Calculated properties

With HSE06, we obtain for a pair made of substitutional Y on the Hf site and substitutional In on the Hf site in m-HfO2 (charge -1, spin 1/2, about C1 symmetry, nucleus: O with 3 Hf at 2.06 to 2.13 Å, 2.54 Å from the atom with the most spin) (remark: this charge is never the stable one) an atomic p spin population ρ_p (PAW sphere) of 0.061 electrons.

With r²SCAN, we obtain for an In atom (bonded to 6 O; 2.80 Å from the defect) at an O vacancy with one H 3.1 Å away (charge -1; as H on metal; the missing O was bonded to 4 In; the metals nearest to the vacant site are In at 1.7 Å, In at 1.9 Å, In at 2.2 Å, In at 3.1 Å and In at 3.7 Å) in a-InGaZnO (In:Ga:Zn = 10:1:1) (remark: not checked against measurements; a learned potential made the glass; it may ionize in a larger cell; metals trap two of the electrons, and in HSE06 such forms are almost never as stable as charge +1; without the cell's charged background, about 0.2 eV higher per unit of positive charge; with the core hole its sign may differ) an initial-state In 1s core-level shift (CLS) from the mean In binding energy in the defect-free film of -0.14 eV and an initial-state indium 1s core-electron binding energy minus that of the same atom without the defect of 0.23 eV.

With LAK on r2SCAN geometries, we obtain for a Ga atom (bonded to 4 O at 1.81 to 1.92 Å) in amorphous In-Ga oxide (In:Ga = 1:5) (defect-free, quenched sample 3) (remark: such values missed their lab check; a learned potential made the glass) a gallium-71 quadrupolar coupling C_Q of -18.5 MHz.

With HSE06 on r2SCAN+rVV10 geometries, we obtain for a bilayer of H-MoSeTe (Se-Mo-Te from the bottom) in AbA BcB stacking (sites lettered from the bottom, anions in capitals) (remark: not checked against measurements) a calculated bandgap energy of 1.08 eV.

With r²SCAN, we obtain for the (001) surface of SiO2 [P42/mnm] (rutile-type structure, 16.0 Å slab, with a stepped cut in a cell of 5.92 × 5.92 Å, for the outermost O atom) (remark: may depend on the slab's thickness) a Bader effective charge Q of -1.57 e and a nearest O–Si separation of 1.619 Å.

With LAK on r2SCAN geometries, we obtain for an O atom (bonded to 1 Ga and 2 Zn; 2.93 Å from the defect) at an O vacancy (charge 0; the missing O was bonded to 3 Ga; nearest metals Ga at 1.4 Å, Ga at 1.6 Å, Ga at 2.0 Å, Zn at 3.4 Å and Ga at 3.5 Å) in amorphous ternary oxide containing gallium and zinc in a mole ratio of 2 to 1 (remark: such values missed their lab check; a learned potential made the glass) a ¹⁷O quadrupole coupling constant (C_Q) of 4.44 MHz.

Calculations on a Zn atom (bonded to 4 O; 3.19 Å from the defect) at interstitial H (charge -1; as H on metal; nearest metals Zn at 1.6 Å, Zn at 2.0 Å, Zn at 3.2 Å, Ga at 3.2 Å and Zn at 3.5 Å) in amorphous Ga-Zn oxide (Ga:Zn = 1:1) with r²SCAN (remark: such values missed their lab check; a learned potential made the glass; usually not the lowest form at this charge; the sign means little, as η is near 1) yield a nuclear quadrupole coupling constant C_Q of ⁶⁷Zn of 16.4 MHz and a quadrupolar asymmetry parameter η_Q of 0.97.

With PBEsol ΔSCF on r2SCAN+rVV10 geometries, we obtain for an N atom (bonded to 2 C and Hf, and to Mo of the surface) of intact adsorbed HfCp(NMe2)3 on bare Mo(110) slab (coverage 0.89 per nm²) (remark: its lab check passed, but had no case like this; partly dissociated, with a bond stretched by over 18%) a N 1s core-level binding energy (CLBE, Fermi-level reference, aligned to one measured peak) of 398.65 eV.

Calculations on an ordered monolayer of the thiol C6H6S (R-SH → RS* + H*, R = phenyl, H* on a surface anion) on clean hexagonal La2O3(0001) slab (3.74 molecules per nm², 2 per cell) with optB88-vdW on rev-vdW-DF2 geometries (remark: this kind of calculation missed its lab check; such changes were mostly too negative; includes a rearrangement of the surface) yield a vacuum level shift ΔE_vac on coating, excluding band bending of 0.16 eV.

With RPBE//rev-vdW-DF2, we obtain for the reaction CH3CH* → CH2CH* + H* on Si-terminated HfSi(210) (axes b < c < a) (remark: not checked against measurements) a reaction energy with each species adsorbed separately of 0.48 eV.

With PBE0-D3(BJ) on r2SCAN+rVV10 geometries, we obtain for one He atom in a-Ta3N5 (at one cell's lowest site, centred 2.37 Å from the nearest atom of the undisturbed glass, closest contact He to N 2.45 Å) (remark: not checked against measurements; a learned potential made the glass) an E_sol (vs. free gas, < 0 if bound) of 0.19 eV.

Calculations on a single In adatom at an A step (with a square microfacet) of Ru(0001) with r2SCAN+rVV10 (remark: the slab's magnetism may be an artefact) yield an energy change on moving from the terrace to the foot of the step of -0.972 eV.